At the DFT (r2SCAN) level, substitutional manganese on the titanium site (next to 6 Pt, 4 Ti and 2 Zn) in ZnPt2Ti3 in #51 (1/12 substitution) (remark: doubtful) shows a density of states within about 0.4 eV of the Fermi level of 0.657 states/eV per atom, a spin polarisation near the Fermi level of 10.21 %, a net spin moment of the cell of 9.401 μB and a largest spin moment on one atom of 3.921 μB. At the hybrid DFT (HSE06) level, a neutral tin vacancy (site 1 of 3) in Sn6Ta6La in #191 (supercell of 26 atoms) shows a density of states within about 0.4 eV of the Fermi level of 0.415 states/eV per atom. According to DFT (PBEsol), ZnMgS2 in #8 has a formation energy of -1.10 eV/atom. At the DFT (r2SCAN) level, substitutional strontium on the lutetium site in WLuBa2O6 in #225 (1/4 substitution) shows a density of states within about 0.4 eV of the Fermi level of 0.300 states/eV per atom. According to AM05, NiVSrAs2 in #119 has a density of states within about 0.4 eV of the Fermi level of 0.573 states/eV per atom, a spin polarisation near the Fermi level of 41.51 % and a largest spin moment on one atom of 1.244 μB. At the DFT (r2SCAN) level, Pd2Sr3As3(1 1 0) in #63 (8.1 Å thick layer) (remark: doubtful: the gap is so narrow that the bands may be crossed or inverted) shows a calculated smallest direct gap of 0.018 eV. According to HSE12s, GaCo2Ge in #225 has a magnetic moment of 0.55 μB/atom. At the HSE06+D3(BJ) level, an atomically thin sheet of PtTeSe4 in #2 (layer number N = 1) shows a calculated smallest direct gap of 1.206 eV. According to DFT (r2SCAN), BiCoZr3(0 1 0) in #11 (7.9 Å thick layer) has a work function of 3.60 eV. According to r2SCAN+rVV10, substitutional germanium on the zinc site in zinc silicate phase II (1/8 substitution) has a substitution energy of 2.65 eV. At the r2SCAN+rVV10 level, the (010) surface of In2Al in Fddd (9.7 Å film) shows a calculated band gap of 0.00 eV. At the hybrid DFT (HSE06) level, As substituting for N (site 2 of 4) in HfZr4CN4 in I4mm (1 in 20) shows a substitution energy of 4.53 eV.